DFT results

Crystal & Space group & System & Functional & Result \\
\hline
Al2 Co1 Cu1 Ru2 Ti2 & I4̄ & - & DFT-HSE06 & density of states within about 0.4 eV of the Fermi level 0.310 states/eV per atom \\
Lu2 Pd6 Sc3 Y1 & Immm & - & r²SCAN+SOC & density of states within about 0.4 eV of the Fermi level 0.597 states/eV per atom \\
Bi5 Ir2 O12 & C2/m & +2.25% shear, axes [001] and [010] & DFT (LDA) & density of states within about 0.4 eV of the Fermi level 0.324 states/eV per atom \\
HfZr7C4O & R3m & - & DFT-PBEsol & density of states within about 0.4 eV of the Fermi level 0.407 states/eV per atom; shear modulus (Hill average) 90.84 GPa; Young's modulus (Hill average) 229.5 GPa; elastic constant C11 327.2 GPa; elastic constant C12 89.70 GPa; elastic constant C13 88.76 GPa \\